AuIn2SbTe2 (space group I-4m2), on the lattice of AgIn2SbTe2 / CAM-B3LYP / computed lowest direct bandgap: 1.996 eV
CdN6 (space group C2) / PET-OMAD-S (machine-learned potential) / atomic volume: 14.8 Å^3/atom
Cu<sub>2</sub>Mo (space group P6/mmm) / LDA / frequency of the lowest Γ-point optical mode (negative values denote imaginary frequencies): 84.94 cm^-1
SnHf<sub>2</sub>SSe<sub>5</sub> (space group P3m1), under uniaxial strain of +0.8% in the [11-20] direction / HSE06+D3(BJ) (remark: without LO-TO splitting) / highest optical phonon frequency at Γ: 312 cm^-1
CoRhBaSb<sub>2</sub> (space group I-4m2) / r2SCAN / density ρ: 7.479 g/cm³ / mean NN distance: 2.794 Å / length of lattice vector a: 4.549 Å / unit-cell edge length c: 11.65 Å / average distance from the Sb site to its 4 nearest neighbors: 2.585 Å
GaInLu<sub>2</sub>N<sub>4</sub> (space group Amm2) / mBEEF / conduction-band effective mass: 0.23 m_e
SnGe2C (space group R3m), at 4 GPa / BEEF-vdW / density of states N(E) averaged over approximately E<sub>F</sub> ± 0.2 eV: 0.064 states/eV per atom
Mo<sub>4</sub>Se<sub>5</sub>STe<sub>2</sub> (space group P1) / r²SCAN+D3(BJ) / density ρ: 6.875 g/cm³ / mean NN distance: 2.516 Å / length of lattice vector a: 6.683 Å / lattice parameter b: 6.683 Å / unit-cell edge length c: 6.933 Å / average distance from the Mo site to its 6 nearest neighbors: 2.559 Å